Computed values

| Formula | Case | Method | Remark | ¹⁷O C_Q [MHz] |
|---|---|---|---|---|
| low-density a-InGaZnO₄ (ρ = 5.24 g/cm³) | O atom (bonded to 3 In and 1 Ga; 2.37 Å from the defect) at an O vacancy (charge +2; the missing O was bonded to 2 In and 1 Ga; nearest metals In at 2.4 Å, Ga at 2.5 Å, In at 2.6 Å, Ga at 3.2 Å and In at 3.4 Å) | HSE06 on r²SCAN geometries | such values missed their lab check; a learned potential made the glass | 0.76 |